Computed values

AlGaIn2As4 (P-42m), constrained to the In2GaAlSb4 lattice
functional: GGA-PBE
remark: doubtful
elastic constant C44: 23.51 GPa
Poisson's ratio (Hill average): 0.019
longitudinal speed of sound in a polycrystal: 3.297 km/s
transverse speed of sound in a polycrystal: 2.308 km/s
elastic Debye temperature: 232.1 K

Ru4Ge3Pb (R3)
functional: PET-OMat-S (machine-learned potential)
elastic constant C44: 56.42 GPa
Poisson's ratio (Hill average): 0.335
longitudinal speed of sound in a polycrystal: 4.562 km/s
transverse speed of sound in a polycrystal: 2.272 km/s
elastic Debye temperature: 302.1 K

ordered GaP0.6As0.4 (R3m)
functional: GFN1-xTB (tight binding)
elastic constant C44: 31.41 GPa

InCdHg4Sr2 (R-3m)
functional: PET-MAD-S 1.6 (machine-learned potential)
elastic constant C44: 7.56 GPa

Hf4Zn3 (P6/mmm)
functional: PET-OMat-S (machine-learned potential)
elastic constant C44: 41.27 GPa

ordered ZnSe0.25Te0.75 (P-4m2)
functional: MACE-MPA-0 (machine-learned potential)
elastic constant C44: 29.61 GPa
Poisson's ratio (Hill average): 0.306
longitudinal speed of sound in a polycrystal: 3.783 km/s
transverse speed of sound in a polycrystal: 2.001 km/s
elastic Debye temperature: 218.5 K

VTi4CN4 (R3m)
functional: SevenNet-l3i5 (machine-learned potential)
elastic constant C44: 131.3 GPa

ordered Ga0.75Al0.25Bi (R3m)
functional: PET-OMAD-S (machine-learned potential)
elastic constant C44: 14.57 GPa

ordered Cd0.875Hg0.125Se (P3m1)
functional: PET-OMat-S (machine-learned potential)
elastic constant C44: 13.78 GPa
Poisson's ratio (Hill average): 0.342
longitudinal speed of sound in a polycrystal: 3.415 km/s
transverse speed of sound in a polycrystal: 1.672 km/s
elastic Debye temperature: 179.9 K

Ag2Au5 (R-3m)
functional: PET-OMAD-S (machine-learned potential)
elastic constant C44: 21.40 GPa
Poisson's ratio (Hill average): 0.414
longitudinal speed of sound in a polycrystal: 3.285 km/s
transverse speed of sound in a polycrystal: 1.258 km/s
elastic Debye temperature: 165.7 K

Nb2Hf3C5 (R-3m)
functional: MACE-MPA-0 (machine-learned potential)
elastic constant C44: 206.7 GPa
Poisson's ratio (Hill average): 0.232
longitudinal speed of sound in a polycrystal: 7.165 km/s
transverse speed of sound in a polycrystal: 4.232 km/s
elastic Debye temperature: 608.4 K

AgPt (P4/mmm)
functional: PET-OMAD-S (machine-learned potential)
elastic constant C44: 61.91 GPa

SiZr2TiO8 (I-4)
functional: SevenNet-0 (machine-learned potential)
elastic constant C44: 38.74 GPa

HfPbAg2O4 (P-3m1)
functional: MACE-MPA-0 (machine-learned potential)
elastic constant C44: 4.37 GPa

Sr2CoAg (P4/mmm)
functional: PET-OMat-S (machine-learned potential)
elastic constant C44: 14.51 GPa
Poisson's ratio (Hill average): 0.267
longitudinal speed of sound in a polycrystal: 2.986 km/s
transverse speed of sound in a polycrystal: 1.685 km/s
elastic Debye temperature: 185.2 K

RhPtCu6 (P-6m2)
functional: MACE-MPA-0 (machine-learned potential)
elastic constant C44: 40.39 GPa

Zn5Cd2MgS8 (P3m1)
functional: SevenNet-0 (machine-learned potential)
elastic constant C44: 19.82 GPa

Pd2Co5Ni (P3m1)
functional: MACE-MPA-0 (machine-learned potential)
elastic constant C44: 54.49 GPa

NiPt2Re (P4/mmm)
functional: PET-OMat-S (machine-learned potential)
elastic constant C44: 92.45 GPa
Poisson's ratio (Hill average): 0.374
longitudinal speed of sound in a polycrystal: 4.583 km/s
transverse speed of sound in a polycrystal: 2.059 km/s
elastic Debye temperature: 284.5 K

Cu3Co3Fe2 (P4mm)
functional: EAM (force field)
elastic constant C44: 84.50 GPa

L12 Ir3Zr (Pm-3m)
functional: r²SCAN
elastic constant C44: 212.8 GPa
Poisson's ratio (Hill average): 0.262
longitudinal speed of sound in a polycrystal: 5.344 km/s
transverse speed of sound in a polycrystal: 3.034 km/s
elastic Debye temperature: 402.6 K

GaAlAsSb (P3m1)
functional: PET-MAD-S 1.6 (machine-learned potential)
elastic constant C44: 27.83 GPa
Poisson's ratio (Hill average): 0.260
Vickers hardness (empirical estimate): 5.131 GPa
longitudinal speed of sound in a polycrystal: 4.716 km/s
transverse speed of sound in a polycrystal: 2.686 km/s
elastic Debye temperature: 300.6 K

Co8NbAl2Ti (P3m1)
functional: SevenNet-l3i5 (machine-learned potential)
elastic constant C44: 35.37 GPa

ZrAl2SrO6 (P4/mmm)
functional: rigid-ion Morse (force field)
elastic constant C44: 124.0 GPa
Poisson's ratio (Hill average): 0.316
longitudinal speed of sound in a polycrystal: 7.743 km/s
transverse speed of sound in a polycrystal: 4.019 km/s
elastic Debye temperature: 618.1 K